Computed values

r2SCAN+rVV10//rev-vdW-DF2 gives NH<sub>3</sub> adsorbed on the (10-15) surface of ruthenium precovered with 0.6 p-cymene per nm² (1.69 nm² cell, cymene: p-cymene) (remark: the same calculation in rev-vdW-DF2 missed its lab check on clean surfaces; the search may have missed a lower arrangement of the layer) an adsorption energy E<sub>ads</sub> (negative = bound) of -1.33 eV.